RPBE predicts that a single Co adatom on Cu(111) with Pb in a quarter of its top layer (remark: not checked against measurements; the added element's arrangement is assumed) has an activation energy for adatom hopping along the easiest direction of 0.563 eV and an adatom–substrate atom exchange barrier of 0.864 eV.